{"formula": "w-AlN", "case": "N-site O, charge state 0, total spin 1/2, point group approx. Cs", "xc": "PBEsol on HSE06 geometries", "remark": "this charge is never the stable one", "net spin on all the Al atoms [electrons]": 0.57, "net spin on all the N atoms [electrons]": 0.34, "net spin on all the O atoms [electrons]": 0.10}
{"formula": "alpha-Al2O3", "case": "complex of an O monovacancy and an O monovacancy, q = -1, S = 1/2, approximately C_i symmetry", "xc": "DD-PBE0 on HSE06 geometries", "net spin on all the Al atoms [electrons]": 0.76, "net spin on all the O atoms [electrons]": 0.23}